Simulation summary

amorphous Hf50Zr31Si19 oxide by r2SCAN (remark: a learned potential made the glass) => εs 17.3
a-Ta-Hf-Si-Zr-O (cation ratio Ta:Hf:Si:Zr = 62:19:12:7) by r2SCAN (remark: a learned potential made the glass) => εs 15.6
a-(Ge0.53Zr0.47)O2 by r2SCAN (remark: a learned potential made the glass) => εs 13.2
amorphous Sr-doped HfO2 (23 cation % Sr) by r2SCAN (remark: a learned potential made the glass) => εs 17.1
a-Si32.5Sr10.8O18.7N38 by r2SCAN (remark: a learned potential made the glass) => εs 9.62
amorphous Al80B20 oxynitride with 34% N by r2SCAN (remark: a learned potential made the glass) => εs 9.20
amorphous P-doped SiO2 (24 cation % P) by r2SCAN (remark: a learned potential made the glass) => εs 4.17
a-IZO (Zn:In = 57:43) by r2SCAN (remark: a learned potential made the glass) => εs 15.4
a-Zn-In-Al-O (cation ratio Zn:In:Al = 66:25:9) by r2SCAN (remark: a learned potential made the glass) => εs 14.1
amorphous In70Hf30 oxide by r2SCAN (remark: a learned potential made the glass) => εs 17.5
a-IGZO (In:Zn:Ga = 64:31:5) by r2SCAN (remark: a learned potential made the glass) => εs 15.3
amorphous arsenic-antimony-selenium (35 at.% As, 31 at.% Sb and 34 at.% Se) by r2SCAN (remark: a learned potential made the glass) => εs 23.5
amorphous In64Ga36 oxide by r2SCAN (remark: a learned potential made the glass) => εs 14.8
a-Ge-Ba-Si-O (cation ratio Ge:Ba:Si = 39:37:24) by r2SCAN (remark: a learned potential made the glass) => εs 9.63
a-Hf-Al-Si-O (cation ratio Hf:Al:Si = 54:28:18) by r2SCAN (remark: a learned potential made the glass) => εs 11.9
a-Zr-Hf-La-O (cation ratio Zr:Hf:La = 58:27:15) by r2SCAN (remark: a learned potential made the glass) => εs 22.2
a-(Ge0.8Hf0.2)O2 by r2SCAN (remark: a learned potential made the glass) => εs 7.93
a-Al-Hf-O (cation ratio Al:Hf = 61:39) by r2SCAN (remark: a learned potential made the glass) => εs 12.7
amorphous Zr70Al30 oxide by r2SCAN (remark: a learned potential made the glass) => εs 18.2
a-IGZO (In:Ga:Zn = 55:33:12) by r2SCAN (remark: a learned potential made the glass) => εs 15.7
amorphous Si-doped Ta2O5 (8 cation % Si) by r2SCAN (remark: a learned potential made the glass) => εs 16.7
a-Zr-La-Si-O (cation ratio Zr:La:Si = 58:30:12) by r2SCAN (remark: a learned potential made the glass) => εs 23.1
a-Bi-Pb-Zr-O (cation ratio Bi:Pb:Zr = 50:36:14) by r2SCAN (remark: a learned potential made the glass) => εs 22.4
a-IGZO (Zn:Ga:In = 67:25:8) by r2SCAN (remark: a learned potential made the glass) => εs 12.9
a-Zn-Al-O (cation ratio Zn:Al = 70:30) by r2SCAN (remark: a learned potential made the glass) => εs 11.2
amorphous Ga/La-doped Ta2O5 (13 cation % Ga and 9 cation % La) by r2SCAN (remark: a learned potential made the glass) => εs 18.8
amorphous Hf39Ta27Nb23Zr11 oxide by r2SCAN (remark: a learned potential made the glass) => εs 19.5
amorphous Si69La12Ca10P9 oxide by r2SCAN (remark: a learned potential made the glass) => εs 6.80
a-Zn-Hf-Sn-O (cation ratio Zn:Hf:Sn = 63:30:7) by r2SCAN (remark: a learned potential made the glass) => εs 16.1
a-ITZO (Zn:In:Sn = 41:38:21) by r2SCAN (remark: a learned potential made the glass) => εs 16.6
a-ZTO (Zn:Sn = 58:42) by r2SCAN (remark: a learned potential made the glass) => εs 14.2
a-Ta-Hf-Al-O (cation ratio Ta:Hf:Al = 43:32:25) by r2SCAN (remark: a learned potential made the glass) => εs 15.1